| Formula | Symmetry | Functional | Remark | Energy of mixing from RbK2ReO4 and RbNa2ReO4 in the I-4 structure [meV/atom] |
|---|---|---|---|---|
| tetragonal RbKNaReO4 | I-4 | revPBE0 | doubtful: the cell and its end members may not have kept one structure | -15.12 |